Calculated properties

Hg4MgO5 [I4/m] / r2SCAN meta-GGA / density of states N(E) averaged over approximately E_F ± 0.4 eV: 0.228 states/eV per atom
Al3InP2Sb2(11-20) slab [P3m1], slab thickness = 4.2 Å / HSE06 hybrid DFT / calculated band gap: 2.39 eV
TlSmTe2 [R-3m] / TM (remark: doubtful: it includes the strain energy of another functional's geometry) / enthalpy of formation: -0.99 eV/atom
Mg3NiO4 [Pm-3m], Pd substituting for Ni, 1 in 8 / r²SCAN+rVV10 / energy of substitution: 2.36 eV
VTmO4(100) slab [I4_1/amd], slab thickness = 7.1 Å / DFT (PBEsol) / mean nearest-neighbour (NN) spacing: 1.784 Å / slab thickness d between the centres of the outermost atoms: 6.055 Å / shortest interatomic contact: 1.656 Å
MoV2TiO10 [P4], neutral oxygen vacancy (Vac_O) (next to 1 Mo), 28-site supercell, all Δμ = 0 relative to the elemental phases / HSE06 hybrid DFT (remark: doubtful: it includes the strain energy of another functional's geometry) / energy of formation: 3.55 eV
Zn5Ag2Ru [Fmmm], neutral silver vacancy (VAg), 32-site supercell, all Δμ = 0 relative to the elemental phases / rVV10 (remark: doubtful: it includes the strain energy of another functional's geometry) / energy of formation: 0.01 eV
TbRh2B2C [I4/mmm], (100) surface, 5.6 Å film / DFT (PBEsol) / density of states N(E) averaged over approximately E_F ± 0.2 eV: 1.420 states/eV per atom / spin polarization near E_F: -73.03 % / largest atomic spin magnetic moment: 5.869 μ_B
Ca3As2P [P-62m], lithium atom occupying a calcium lattice site (LiCa) (site 2 of 2), 1 of 18 replaced / DFT (PBEsol) / energy of substitution: 1.80 eV
hexagonal perovskite NiBaO3, lutetium atom occupying a barium lattice site (LuBa), 1 of 6 replaced / HSE06 hybrid DFT / calculated width of the largest electronic gap close to E_F: 2.760 eV / calculated energy gap between occupied and unoccupied states: 2.760 eV / net spin magnetic moment per cell: 1 μ_B / largest atomic spin magnetic moment: 0.873 μ_B
Sc3CP [Cmcm] / r2SCAN meta-GGA (remark: doubtful: the average over energy may be far from the value at the Fermi level itself, and can even change the other way) / density of states N(E) averaged over approximately E_F ± 0.4 eV: 0.682 states/eV per atom
ZnMg2O3 [Ama2] / HSE06 hybrid DFT / calculated width of the largest electronic gap close to E_F: 3.660 eV / calculated energy gap between occupied and unoccupied states: 3.660 eV
Sr2ZrAlO6 [Fm-3m], Hf substituting for Zr, 1 in 4 / DFT (PBEsol) / energy of substitution: -0.24 eV
Cu2Au3(001) slab [Immm], slab thickness = 15.0 Å / HSE06 hybrid DFT (remark: doubtful: it includes the strain energy of another functional's geometry) / surface energy per unit area: 1.05 J m-2; vs observed: Cu0.4Au0.6 (alloy): mean surface energy = 0.91 J/m² (1123 K)
Nb2Zr3Hf3N8 [C2/m], neutral nitrogen vacancy (VN) (site 3 of 4), 48 atoms per supercell / DFT (PBEsol) (remark: doubtful: it relaxed to a cell whose proportions differ from the given one's by over 8%) / density of states N(E) averaged over approximately E_F ± 0.4 eV: 0.339 states/eV per atom
Bi2RuMnP2 [Pm] / r2SCAN meta-GGA / volumetric mass density: 8.701 g/cm³ / mean nearest-neighbour (NN) spacing: 2.461 Å / a-axis length: 5.571 Å / lattice constant b: 3.365 Å / cell length c: 6.474 Å / angle β between the conventional lattice vectors a and c: 90.01 °
Fe2PVO7, (010) film, about 8 Å thick ({11-20} on the underlying hexagonal axes), with S for the outermost O / HISS / electron affinity (EA): 4.99 eV
CsTl2H3F6 [C2/m] / DFT (PBEsol) / mixing enthalpy with respect to R-3m CsHF2 and R-3m TlHF2: -0.362 meV/atom / max. Γ phonon freq. (computed cell): 1590 1/cm
PtSnTi2S8 [P3m1], neutral platinum antisite on the titanium site (PtTi) (site 1 of 2), 36-site supercell, all Δμ = 0 relative to the elemental phases / r2SCAN meta-GGA (remark: doubtful: it includes the strain energy of another functional's geometry) / energy of formation: 3.63 eV
CsCl-type CoSc, tungsten atom occupying a scandium lattice site (WSc), 1 of 16 replaced / r²SCAN+rVV10 (remark: doubtful: the moment doesn't fit the electron count, so bands are partly filled on this k-mesh) / net spin magnetic moment per cell: 4.782 μ_B / largest atomic spin magnetic moment: 1.073 μ_B
CuPdCa2P2 [P-6m2], zirconium atom occupying a calcium lattice site (ZrCa), 1 of 18 replaced / mBEEF (remark: doubtful) / density of states N(E) averaged over approximately E_F ± 0.4 eV: 0.240 states/eV per atom
In2AlBSb4 [Cm], (010) surface, 10.7 Å film / BEEF-vdW / electron affinity (EA): 4.38 eV
Au4Nb(101) slab [I4/mmm], slab thickness = 8.6 Å / r2SCAN meta-GGA / density of states N(E) averaged over approximately E_F ± 0.2 eV: 0.486 states/eV per atom
ZrPt2Se4Te2 [P3m1], Sc substituting for Zr, 1 in 4 / HSE06+D3(BJ) / density of states N(E) averaged over approximately E_F ± 0.4 eV: 0.109 states/eV per atom